Calculated properties

Task: estimate the r²SCAN result for Zn at the (101̄2)[12̄10] symmetric tilt boundary in hexagonal close-packed Ru (substitutional at Ru site, 1.46 solute atoms/nm²).
Answer: shortest Zn-Ru contact 2.54 Å, QTAIM (Bader) atomic charge of the Zn solute 0.28 e and Δδn (normal expansion, relative to clean GB) -0.03 Å